At the HSE06 level, triclinic La4InGa3O12 (space group P-1, No. 2) shows an elastic Debye temperature of 474.9 K.